Relaxed structures from a DFT study of these cases:
- an O vacancy with added H near the interface of monoclinic HfO2(001) on amorphous SiO2
- an O vacancy near the interface of monoclinic HfO2(001) on amorphous SiO2

They can include metastable forms and reference structures, such as a clean host or a free molecule. Learned potentials proposed many of the starting structures, and made any amorphous part.

A periodic cell (HHf50O177Si39, charge +1), relaxed in r2SCAN:
267
Lattice="11.4649 0 0 0.1224 11.5557 0 0 0 26.6217" pbc="T T T"
O 0.529 4.092 0.048
O 10.488 1.855 0.105
O 2.879 8.652 0.082
O 7.942 8.851 0.109
O 3.442 11.331 0.079
O 1.172 6.741 0.212
O 6.152 4.17 0.289
O 2.781 2.305 0.507
O 9.649 5.317 0.528
O 0.59 9.323 0.502
O 7.454 0.274 0.616
Hf 5.683 11.418 0.656
O 5.463 7.023 0.761
Hf 3.549 6.795 0.949
Hf 10 9.032 0.972
Hf 0.781 2.25 1.212
Hf 7.758 4.513 1.225
Hf 9.127 0.801 1.394
Hf 4.724 3.206 1.363
Hf 2.406 10.114 1.534
Hf 0.133 5.596 1.574
O 3.609 4.91 1.746
Hf 6.828 8.011 1.669
O 1.186 0.326 1.77
O 8.312 2.709 1.804
O 5.855 9.752 1.883
O 10.641 7.375 2.01
O 5.476 1.47 2.353
O 10.137 10.709 2.411
O 0.917 3.792 2.537
O 7.754 6.187 2.456
O 3.293 8.379 2.563
O 10.82 1.767 2.744
O 8.62 8.691 2.731
O 6.301 4.049 2.81
O 1.681 6.295 2.817
O 3.853 10.989 2.772
O 3.554 2.876 3.23
O 10.33 5.134 3.232
O 8.144 0.577 3.282
O 1.248 9.755 3.272
O 5.898 7.611 3.496
Hf 0.222 0.021 3.649
Hf 7.151 2.319 3.663
Hf 2.63 4.641 3.681
Hf 9.504 6.99 3.707
Hf 4.841 9.376 3.73
Hf 3.982 1.075 4.01
Hf 10.87 3.374 4.142
Hf 1.774 7.952 4.115
Hf 8.685 10.327 4.093
Hf 6.329 5.716 4.153
O 1.942 0.82 4.399
O 8.863 3.054 4.508
O 4.328 5.435 4.457
O 6.668 10.054 4.455
O 11.232 7.573 4.582
O 5.875 1.342 5.025
O 1.316 3.659 5.091
O 8.227 5.954 5.112
O 10.564 10.569 5.066
O 3.65 8.274 5.15
O 4.38 10.745 5.345
O 11.156 1.491 5.356
O 6.608 3.813 5.369
O 2.067 6.104 5.407
O 8.962 8.416 5.395
O 3.605 2.053 5.908
O 1.372 8.985 5.929
O 8.297 11.335 5.932
O 10.505 4.423 5.952
O 5.968 6.628 6.051
Hf 1.604 1.758 6.274
Hf 8.492 4.084 6.324
Hf 3.936 6.401 6.349
Hf 10.865 8.649 6.35
Hf 6.297 10.986 6.272
Hf 9.921 0.433 6.718
Hf 5.331 2.782 6.682
Hf 3.111 9.681 6.727
Hf 0.781 5.094 6.761
Hf 7.705 7.383 6.781
O 2.106 11.45 7.022
O 9.009 2.267 7.147
O 4.356 4.559 7.091
O 6.741 9.17 7.12
O 11.34 6.898 7.27
O 6.237 1.079 7.644
O 1.652 3.388 7.69
O 10.898 10.295 7.684
O 8.586 5.694 7.758
O 4.011 7.994 7.761
O 4.795 10.55 7.924
O 0.109 1.305 7.991
O 7.037 3.658 7.967
O 2.448 5.962 8.026
O 9.36 8.225 8.091
O 4.321 2.481 8.528
O 2.015 9.332 8.53
O 8.837 0.097 8.552
O 11.152 4.742 8.613
O 6.682 7.091 8.681
Hf 7.935 1.908 8.892
Hf 3.347 4.258 8.926
Hf 5.67 8.848 8.945
Hf 1.094 11.126 8.882
Hf 10.257 6.552 9.084
Hf 4.769 0.63 9.22
Hf 0.157 2.935 9.345
Hf 7.137 5.251 9.38
Hf 2.504 7.573 9.445
Hf 9.378 9.855 9.402
O 2.729 0.352 9.564
O 5.122 4.982 9.778
O 7.382 9.575 9.793
O 9.651 2.425 9.911
O 0.528 7.117 10.013
O 6.628 0.869 10.247
O 2.03 3.233 10.252
O 11.254 10.201 10.285
O 8.989 5.42 10.372
O 4.416 7.797 10.371
O 7.351 3.356 10.506
O 5.092 10.278 10.545
O 0.488 1.082 10.649
O 2.853 5.64 10.6
O 9.728 7.986 10.84
O 4.376 1.645 11.005
O 2.085 8.838 11.128
O 11.249 3.916 11.226
O 8.972 10.965 11.22
Hf 2.443 1.313 11.379
O 6.758 6.201 11.492
Hf 9.209 3.701 11.569
Hf 4.758 5.982 11.552
Hf 7.012 10.504 11.651
Hf 10.589 0.104 11.812
Hf 6.152 2.259 11.771
Hf 0.166 8.255 11.794
Hf 3.779 9.541 11.939
Hf 1.535 4.631 11.965
O 2.754 11.184 12.273
O 5.045 3.951 12.35
Hf 8.399 7.089 12.44
O 7.504 8.837 12.48
O 1.512 6.815 12.584
O 9.622 1.73 12.812
O 2.54 2.933 12.786
O 7.195 0.718 12.873
O 11.134 10.006 12.873
O 7.608 3.143 13.041
O 4.014 7.69 12.954
O 9.4 5.007 13.065
O 5.287 10.657 13.1
O 3.353 5.304 13.218
O 10.544 7.132 13.278
O 4.837 1.81 13.514
Si 3.983 3.351 13.473
O 0.308 0.524 13.597
Si 8.212 1.767 13.648
O 0.496 4.754 13.637
Si 2.791 6.796 13.586
Si 10.635 5.593 13.967
O 1.618 9.35 14.149
Si 4.89 0.277 14.199
H 0.396 1.294 14.172
O 8.003 6.84 14.371
Si 0.422 10.556 14.426
O 3.472 0.086 14.897
O 3.895 3.597 15.027
O 2.495 7.12 15.135
O 8.137 1.658 15.261
O 5.982 0.284 15.38
O 10.462 5.345 15.558
Si 1.907 8.566 15.584
O 9.303 8.634 15.719
O 1.224 11.335 15.762
Si 8.22 7.426 15.852
Si 10.633 9.481 16.058
Si 6.813 1.377 16.231
Si 2.764 11.1 16.17
O 0.484 8.492 16.332
O 5.956 2.744 16.441
O 6.799 7.904 16.418
O 2.977 9.491 16.363
Si 4.554 3.574 16.491
O 4.747 5.125 16.859
O 8.757 6.421 17.033
Si 10.151 5.615 17.135
O 3.439 2.913 17.441
O 10.329 10.319 17.401
O 3.15 0.282 17.497
O 4.536 7.671 17.609
O 7.167 0.747 17.665
O 11.373 6.479 17.74
Si 6.027 8.312 17.763
O 6.213 9.907 17.846
O 2.508 5.998 18.039
Si 4.109 6.142 17.95
O 10.034 4.371 18.204
Si 2.974 1.656 18.331
O 1.422 1.781 18.735
Si 7.018 11.039 18.677
Si 1.107 6.271 18.802
Si 10.088 10.521 18.981
O 6.585 7.702 19.172
O 8.479 10.595 19.234
O 4.825 5.724 19.337
O 10.735 0.308 19.423
O 3.96 1.623 19.59
Si 10.691 4.239 19.72
O 0.659 5.009 19.712
O 1.291 7.588 19.697
O 10.749 9.306 19.831
Si 0.348 1.404 19.895
O 6.011 11.366 19.892
Si 6.07 6.457 20.066
O 10.943 2.723 20.179
O 7.308 5.458 20.294
O 1.816 10.027 20.442
Si 0.695 8.844 20.491
Si 4.81 0.747 20.641
O 9.743 4.873 20.871
O 1.187 0.902 21.202
O 5.754 1.746 21.471
Si 8.279 5.011 21.51
O 5.469 6.867 21.524
O 3.811 11.479 21.509
Si 2.213 11.146 21.564
O 5.193 4.227 21.985
O 7.712 3.584 22.095
O 0.467 8.461 22.053
Si 6.206 3.011 22.337
Si 5.021 5.727 22.583
O 8.265 6.171 22.671
O 1.751 10.533 23.014
O 3.528 5.858 23.121
Si 0.737 9.299 23.408
O 6.043 2.475 23.869
O 5.986 5.83 23.881
Si 7.386 6.594 23.984
O 10.795 9.821 23.987
O 10.116 0.71 24.331
O 7.123 8.162 24.25
O 11.216 2.999 24.411
O 1.707 4.67 24.359
O 8.284 10.413 24.499
O 3.52 1.436 24.575
Si 3.212 5.179 24.564
O 1.325 8.358 24.586
O 10.717 5.522 24.754
Si 9.808 10.775 24.81
Si 4.802 2.433 24.88
O 4.138 3.894 24.939
Si 0.326 4.367 25.057
Si 11.08 1.626 25.2
O 8.147 6.024 25.306
Si 7.276 9.41 25.284
O 1.117 1.086 25.668
O 3.443 6.22 25.721
O 5.944 10.198 25.71
Si 9.687 6.227 25.772
Si 2.753 1.103 25.965
O 10.138 7.738 26.009
Si 1.379 8.217 26.186
O 5.217 1.833 26.352
O 9.969 10.786 26.434

A periodic cell (HHf50O177Si39, charge +1), relaxed in r2SCAN:
267
Lattice="11.4649 0 0 0.1224 11.5557 0 0 0 26.6217" pbc="T T T"
O 0.53 4.084 0.043
O 10.494 1.842 0.098
O 2.876 8.649 0.069
O 7.941 8.842 0.102
O 3.446 11.325 0.076
O 1.176 6.731 0.205
O 6.15 4.17 0.29
O 2.78 2.299 0.504
O 9.646 5.309 0.519
O 0.588 9.312 0.494
O 7.456 0.26 0.617
O 5.463 7.021 0.744
Hf 5.683 11.41 0.663
Hf 3.552 6.791 0.932
Hf 9.997 9.024 0.967
Hf 0.783 2.241 1.209
Hf 7.759 4.503 1.224
Hf 9.128 0.794 1.393
Hf 4.725 3.204 1.374
Hf 2.403 10.105 1.529
Hf 0.13 5.588 1.57
O 3.604 4.91 1.739
Hf 6.826 8.002 1.665
O 1.185 0.317 1.765
O 8.308 2.697 1.799
O 5.852 9.741 1.879
O 10.634 7.365 2
O 5.474 1.459 2.359
O 10.134 10.698 2.404
O 0.913 3.782 2.533
O 7.749 6.178 2.45
O 3.287 8.366 2.553
O 10.817 1.756 2.739
O 8.615 8.682 2.724
O 6.296 4.037 2.809
O 1.668 6.285 2.819
O 3.85 10.979 2.769
O 3.549 2.87 3.228
O 10.324 5.124 3.224
O 8.144 0.568 3.281
O 1.246 9.747 3.268
O 5.89 7.598 3.487
Hf 0.216 0.012 3.647
Hf 7.144 2.305 3.664
Hf 2.622 4.635 3.681
Hf 9.498 6.981 3.701
Hf 4.834 9.365 3.729
Hf 3.975 1.066 4.011
Hf 10.863 3.364 4.138
Hf 1.766 7.944 4.114
Hf 8.677 10.315 4.091
Hf 6.322 5.706 4.151
O 1.936 0.81 4.396
O 8.856 3.047 4.5
O 4.322 5.421 4.456
O 6.659 10.045 4.45
O 11.223 7.57 4.572
O 5.868 1.331 5.026
O 1.309 3.65 5.087
O 8.22 5.945 5.105
O 3.643 8.266 5.146
O 10.557 10.56 5.062
O 4.371 10.736 5.342
O 11.149 1.481 5.352
O 6.601 3.802 5.367
O 2.062 6.095 5.405
O 8.952 8.407 5.384
O 3.598 2.044 5.906
O 10.496 4.41 5.942
O 1.364 8.974 5.929
O 8.289 11.317 5.932
O 5.96 6.618 6.045
Hf 1.596 1.746 6.275
Hf 8.483 4.071 6.32
Hf 3.93 6.387 6.349
Hf 10.852 8.641 6.346
Hf 6.287 10.977 6.273
Hf 9.912 0.423 6.719
Hf 5.322 2.772 6.684
Hf 3.102 9.672 6.727
Hf 0.772 5.081 6.756
Hf 7.697 7.377 6.774
O 2.101 11.441 7.023
O 8.986 2.25 7.132
O 4.352 4.551 7.098
O 6.725 9.158 7.112
O 11.321 6.882 7.248
O 6.221 1.067 7.643
O 1.646 3.376 7.687
O 8.575 5.684 7.749
O 10.892 10.286 7.685
O 4.002 7.979 7.759
O 4.783 10.539 7.925
O 0.099 1.296 7.986
O 7.026 3.65 7.967
O 2.441 5.946 8.028
O 9.348 8.223 8.07
O 4.309 2.472 8.529
O 2.012 9.323 8.532
O 8.831 0.088 8.553
O 11.133 4.723 8.59
O 6.674 7.078 8.679
Hf 7.919 1.895 8.891
Hf 3.335 4.245 8.935
Hf 5.668 8.84 8.944
Hf 1.081 11.116 8.888
Hf 10.22 6.528 9.054
Hf 4.746 0.621 9.226
Hf 0.146 2.928 9.34
Hf 7.118 5.235 9.383
Hf 2.509 7.559 9.432
Hf 9.379 9.85 9.411
O 2.709 0.346 9.575
O 5.106 4.969 9.795
O 7.378 9.568 9.785
O 9.637 2.438 9.877
O 0.522 7.068 9.967
O 6.606 0.861 10.246
O 2.015 3.225 10.254
O 11.263 10.173 10.293
O 8.967 5.399 10.361
O 4.413 7.79 10.371
O 7.33 3.338 10.507
O 5.09 10.273 10.541
O 0.466 1.073 10.647
O 2.843 5.636 10.62
O 9.697 7.936 10.784
O 4.345 1.639 11.008
O 2.071 8.8 11.128
O 11.233 3.925 11.214
O 8.967 10.944 11.228
Hf 2.41 1.302 11.405
O 6.742 6.183 11.506
Hf 9.191 3.673 11.562
Hf 4.742 5.972 11.573
Hf 7.017 10.495 11.646
Hf 0.14 8.166 11.713
Hf 6.121 2.251 11.771
Hf 10.61 0.098 11.856
Hf 3.777 9.527 11.919
Hf 1.519 4.617 11.974
O 2.748 11.159 12.261
O 5.017 3.95 12.374
Hf 8.391 7.075 12.435
O 7.485 8.816 12.471
O 1.497 6.819 12.618
O 9.571 1.742 12.738
O 2.525 2.938 12.783
O 10.924 9.777 12.825
O 7.165 0.702 12.87
O 4.004 7.692 12.958
O 7.557 3.132 13.05
O 9.356 4.955 13.079
O 5.247 10.641 13.122
O 10.519 7.064 13.222
O 3.339 5.313 13.274
O 4.801 1.798 13.511
Si 3.954 3.341 13.492
O 0.183 0.353 13.586
Si 8.191 1.757 13.624
O 0.479 4.732 13.636
Si 2.779 6.814 13.611
Si 10.605 5.547 13.949
Si 4.844 0.274 14.202
O 1.593 9.495 14.227
Si 0.199 10.42 14.192
O 8.057 6.873 14.391
O 3.419 0.121 14.929
O 3.845 3.538 15.058
O 2.49 7.238 15.143
O 8.131 1.628 15.238
O 5.935 0.298 15.39
O 10.445 5.325 15.547
Si 1.928 8.686 15.625
O 9.361 8.651 15.799
Si 8.27 7.438 15.875
Si 10.668 9.537 16.109
O 1.217 0.051 16.245
Si 6.805 1.387 16.206
Si 2.916 11.203 16.332
O 5.982 2.778 16.412
O 6.846 7.916 16.432
O 0.54 8.619 16.438
O 3.014 9.582 16.418
Si 4.581 3.607 16.481
O 4.763 5.179 16.767
H 0.788 0.521 16.966
Si 10.188 5.614 17.124
O 8.796 6.43 17.058
O 10.347 10.463 17.391
O 3.534 2.993 17.544
O 3.508 0.352 17.59
O 7.167 0.776 17.649
O 4.582 7.703 17.62
O 11.438 6.478 17.673
Si 6.082 8.32 17.782
Si 4.16 6.161 17.912
O 6.276 9.912 17.868
O 2.561 6.028 18.032
O 10.089 4.391 18.221
Si 3.137 1.706 18.418
O 1.541 1.669 18.714
Si 7.041 11.081 18.677
Si 1.151 6.321 18.765
Si 10.115 10.601 18.988
O 6.637 7.689 19.181
O 4.907 5.683 19.264
O 8.514 10.681 19.251
O 10.798 0.368 19.434
O 1.318 7.662 19.629
O 4.016 1.739 19.749
Si 10.758 4.282 19.731
O 0.698 5.096 19.721
O 10.781 9.366 19.801
Si 0.452 1.424 19.914
O 6.018 11.402 19.877
Si 6.117 6.422 20.044
O 11.101 2.775 20.162
O 7.357 5.431 20.296
O 1.85 10.072 20.437
Si 0.724 8.889 20.465
Si 4.872 0.764 20.714
O 9.791 4.857 20.894
O 1.265 0.932 21.234
Si 8.323 5.011 21.526
O 5.47 6.816 21.485
O 3.866 11.467 21.544
O 5.866 1.685 21.57
Si 2.265 11.154 21.59
O 5.232 4.179 21.981
O 0.491 8.482 22.019
O 7.766 3.591 22.139
Si 6.269 3 22.39
Si 5.037 5.686 22.561
O 8.289 6.191 22.664
O 1.778 10.526 23.021
O 3.543 5.815 23.095
Si 0.747 9.295 23.397
O 6.088 2.505 23.931
O 6.005 5.815 23.853
Si 7.394 6.597 23.974
O 10.802 9.821 23.96
O 7.112 8.161 24.243
O 10.122 0.703 24.323
O 11.224 2.99 24.404
O 1.709 4.67 24.353
O 8.29 10.4 24.488
O 3.546 1.435 24.579
Si 3.216 5.173 24.555
O 1.32 8.345 24.573
O 10.717 5.512 24.747
Si 9.814 10.765 24.799
Si 4.819 2.44 24.905
O 4.138 3.893 24.95
Si 0.329 4.36 25.053
Si 11.088 1.616 25.194
O 8.15 6.022 25.295
Si 7.276 9.407 25.281
O 1.127 1.076 25.652
O 3.447 6.234 25.694
O 5.947 10.2 25.705
Si 9.689 6.221 25.765
Si 2.761 1.097 25.962
O 10.142 7.731 25.998
Si 1.377 8.208 26.177
O 5.22 1.831 26.375
O 9.974 10.774 26.421

A periodic cell (HHf50O177Si39, charge +3), relaxed in HSE06:
267
Lattice="11.4649 0 0 0.1224 11.5557 0 0 0 26.6217" pbc="T T T"
O 10.504 1.828 0.126
O 0.521 4.074 0.069
O 2.915 8.63 0.144
O 7.954 8.821 0.088
O 3.464 11.328 0.1
O 1.193 6.732 0.248
O 6.202 4.135 0.31
O 2.816 2.304 0.519
O 9.63 5.323 0.483
O 0.62 9.311 0.549
O 7.484 0.258 0.622
Hf 5.721 11.402 0.633
O 5.476 6.997 0.787
Hf 3.568 6.77 0.992
Hf 10.022 9.012 0.971
Hf 0.807 2.232 1.22
Hf 7.795 4.487 1.251
Hf 9.148 0.784 1.41
Hf 4.755 3.184 1.362
Hf 0.134 5.581 1.577
Hf 2.436 10.108 1.567
Hf 6.841 8.005 1.661
O 1.222 0.319 1.801
O 8.341 2.686 1.842
O 3.652 4.884 1.79
O 5.862 9.738 1.886
O 10.646 7.351 2.019
O 5.497 1.461 2.36
O 10.154 10.695 2.428
O 7.767 6.176 2.465
O 0.927 3.78 2.55
O 3.309 8.362 2.607
O 8.635 8.678 2.726
O 10.849 1.747 2.751
O 6.331 4.028 2.829
O 1.7 6.269 2.822
O 3.871 10.965 2.814
O 3.559 2.841 3.234
O 10.318 5.102 3.215
O 8.157 0.552 3.292
O 1.265 9.737 3.287
O 5.921 7.594 3.501
Hf 7.164 2.289 3.667
Hf 2.65 4.61 3.675
Hf 9.511 6.968 3.696
Hf 4.865 9.35 3.743
Hf 0.358 11.551 3.651
Hf 3.993 1.056 4.023
Hf 10.881 3.351 4.139
Hf 6.339 5.696 4.147
Hf 1.789 7.93 4.12
Hf 8.696 10.307 4.096
O 1.96 0.782 4.436
O 8.881 3.011 4.54
O 4.342 5.409 4.478
O 6.688 10.037 4.478
O 11.244 7.551 4.59
O 5.882 1.316 5.052
O 1.321 3.63 5.107
O 8.23 5.933 5.114
O 10.571 10.546 5.083
O 3.663 8.247 5.176
O 11.17 1.463 5.353
O 6.623 3.779 5.381
O 2.082 6.075 5.411
O 8.977 8.394 5.388
O 4.405 10.712 5.374
O 3.621 2.041 5.922
O 10.518 4.42 5.938
O 1.39 8.985 5.928
O 8.312 11.335 5.944
O 5.98 6.606 6.054
Hf 1.621 1.738 6.264
Hf 8.51 4.065 6.309
Hf 3.956 6.376 6.337
Hf 10.884 8.645 6.325
Hf 6.317 10.979 6.28
Hf 9.934 0.428 6.719
Hf 5.349 2.753 6.693
Hf 0.795 5.071 6.744
Hf 3.132 9.66 6.733
Hf 7.712 7.374 6.759
O 4.368 4.525 7.11
O 6.754 9.158 7.13
O 2.158 11.446 7.079
O 9.063 2.277 7.216
O 11.365 6.882 7.269
O 6.256 1.065 7.692
O 1.658 3.377 7.712
O 8.597 5.689 7.746
O 10.905 10.291 7.695
O 4.025 7.974 7.777
O 0.131 1.292 7.957
O 7.055 3.635 7.96
O 2.466 5.937 8.022
O 4.816 10.537 7.963
O 9.38 8.212 8.072
O 2.015 9.291 8.523
O 8.858 0.089 8.576
O 4.316 2.436 8.565
O 11.137 4.704 8.605
O 6.695 7.08 8.668
Hf 7.934 1.885 8.898
Hf 3.349 4.219 8.901
Hf 5.699 8.837 8.937
Hf 1.109 11.095 8.864
Hf 10.276 6.534 9.021
Hf 4.763 0.6 9.276
Hf 0.142 2.891 9.32
Hf 7.137 5.233 9.329
Hf 2.547 7.546 9.403
Hf 9.382 9.83 9.383
O 2.754 0.257 9.686
O 5.135 4.962 9.751
O 7.395 9.578 9.797
O 9.652 2.329 10.045
O 0.551 7.086 10.016
O 6.636 0.858 10.303
O 2.011 3.161 10.267
O 8.994 5.423 10.327
O 11.262 10.104 10.297
O 4.433 7.784 10.379
O 0.487 1.001 10.503
O 7.347 3.367 10.497
O 2.874 5.586 10.591
O 5.115 10.237 10.595
O 9.728 7.974 10.819
O 4.372 1.583 11.101
O 2.145 8.819 11.099
O 11.262 3.888 11.227
O 9 10.905 11.249
Hf 2.39 1.362 11.386
Hf 9.216 3.793 11.5
Hf 4.812 5.936 11.512
O 6.797 6.197 11.456
Hf 0.2 8.257 11.683
Hf 7.016 10.508 11.652
Hf 10.595 0.128 11.757
Hf 6.199 2.24 11.814
Hf 1.557 4.629 11.952
Hf 3.841 9.399 11.961
O 5.165 3.971 12.397
Hf 8.4 7.127 12.388
O 2.641 11.082 12.393
O 7.459 8.833 12.478
O 1.575 6.816 12.587
O 2.625 2.985 12.755
O 11.555 10.167 12.85
O 4.146 7.576 12.909
O 7.164 0.661 12.96
O 7.868 2.983 12.953
O 9.389 5.101 13.037
O 0.833 0.955 13.052
O 5.236 10.674 13.128
O 9.743 1.275 13.206
O 3.389 5.254 13.205
O 10.576 7.211 13.22
Si 4.034 3.424 13.483
O 4.905 1.867 13.559
O 0.481 4.788 13.61
Si 2.873 6.762 13.554
Si 1.449 10.823 13.563
Si 8.273 1.613 13.744
H 0.507 1.527 13.755
Si 10.654 5.681 13.887
O 2.175 9.278 13.891
Si 4.937 0.325 14.214
O 7.979 6.922 14.344
O 3.487 0.178 14.888
O 3.907 3.63 15.043
O 2.667 7.129 15.111
O 1.22 11.232 15.153
O 8.052 1.724 15.342
Si 2.062 8.606 15.395
O 5.934 0.335 15.472
O 10.514 5.521 15.512
Si 8.084 7.3 15.876
O 0.543 8.44 15.887
Si 2.61 11.183 16.016
O 9.375 8.302 16.103
Si 6.747 1.455 16.313
O 6.739 7.923 16.447
O 2.852 9.61 16.367
O 5.908 2.834 16.534
Si 4.502 3.654 16.528
O 4.583 5.223 16.885
O 8.46 6.077 16.922
Si 10.756 8.44 16.87
Si 9.969 5.57 17.012
O 2.566 0.46 17.339
O 3.385 2.99 17.466
O 4.431 7.794 17.549
O 11.011 6.862 17.68
O 7.095 0.825 17.75
Si 5.939 8.378 17.768
O 10.728 9.684 17.849
O 2.282 6.265 17.922
Si 3.927 6.292 17.908
O 6.203 9.96 17.853
O 10.136 4.372 18.057
Si 2.869 1.72 18.293
Si 7.031 11.066 18.704
Si 0.934 6.496 18.76
O 1.448 2.051 18.939
O 8.553 10.619 19.092
O 10.802 0.377 19.241
O 6.432 7.738 19.173
Si 10.161 10.51 19.158
O 4.024 1.323 19.308
O 4.535 5.899 19.345
O 0.479 5.218 19.591
O 1.009 7.828 19.593
Si 10.602 4.286 19.653
Si 0.311 1.485 19.933
O 6.111 11.301 20.01
Si 5.86 6.51 20.063
O 10.864 2.8 20.178
O 7.069 5.459 20.208
O 10.656 9.591 20.391
O 1.833 10.076 20.511
Si 4.814 0.716 20.573
O 9.546 4.951 20.649
Si 0.663 8.968 20.678
O 1.074 0.913 21.249
O 5.646 1.88 21.281
Si 8.112 5.054 21.384
O 3.653 0.037 21.506
O 5.338 6.918 21.537
Si 2.195 11.22 21.623
O 7.624 3.62 21.996
O 5.115 4.286 21.998
O 0.659 8.389 22.171
Si 6.12 3.046 22.264
O 8.174 6.226 22.515
Si 4.961 5.775 22.623
O 1.766 10.588 23.067
O 3.486 5.889 23.198
Si 0.816 9.311 23.496
O 5.99 2.404 23.754
O 5.987 5.88 23.862
Si 7.397 6.633 23.9
O 10.838 9.79 24.001
O 7.141 8.192 24.197
O 10.169 0.678 24.339
O 11.185 2.99 24.436
O 1.751 4.546 24.397
O 8.326 10.404 24.495
O 3.514 1.424 24.579
Si 3.223 5.132 24.611
O 1.413 8.393 24.662
Si 4.816 2.398 24.847
O 10.802 5.541 24.752
Si 9.847 10.75 24.818
O 4.208 3.88 24.923
Si 0.344 4.337 25.075
Si 11.093 1.614 25.223
O 8.229 6.042 25.152
Si 7.307 9.404 25.265
O 1.138 1.109 25.708
Si 9.722 6.232 25.727
O 5.978 10.191 25.693
O 3.432 6.143 25.792
Si 2.78 1.1 25.985
O 10.177 7.732 26.015
O 5.246 1.81 26.32
Si 1.415 8.209 26.25
O 9.996 10.759 26.441
